Calculated properties

Within PBEsol ΔSCF on r2SCAN+rVV10 geometries, a surface Ti atom (bonded to 5 N, and to F of the adsorbate; 0.2 Å above the adsorbate-free surface's top heavy atom) beside the adsorbed product of the step MoF6 → MoF5* + F* on bare TiN(100) (coverage 0.86 per nm²) (remark: its lab check passed, but had no case like this; the program warned about the relaxation's electronic state; may be in another magnetic state; its calibration, in a metal, may not carry over; the product may have lower forms; may include a change of magnetic state) is found to have a binding energy of the Ti 2p3/2 photoemission line (zero at the Fermi level, calibrated using one measured line) of 455.20 eV.